Within r2SCAN, Zn4S3Se [P3m1] is found to have a formation enthalpy of -0.9 eV atom⁻¹.